First-principles data

Formula, Space group, Theory, Electron occupation of the 4d subshell per yttrium atom, Electron occupation of the 3d subshell per copper atom, Occupied Cu 3d band centre relative to the VBM [eV], Electron occupation of the 3p subshell per chlorine atom, Occupied Cl 3p band centre relative to the VBM [eV]
Fr₂YCuCl₆, Fm3̄m, r²SCAN+rVV10, 1.7, 9.9, -0.44, 5.6, -3.78